Computed values

| Crystal | Case | Functional | d(S–Si) at the TS (bond formed) [Å] | d(H–Si) at the TS (bond formed) [Å] | TS bond length of the S–H bond that is cleaved [Å] | Lower-bound estimate of the transition structure's imaginary frequency [1/cm] |
|---|---|---|---|---|---|---|
| H-covered Si(110) surface, apart from the reacting sites | reaction H2S(g) → SH* + H* (dissociative adsorption) at two bonded surface atoms (bare Si and bare Si), 1.25 nm² surface cell | r2SCAN+rVV10 | 2.32 | 2.13 | 1.50 | 385 |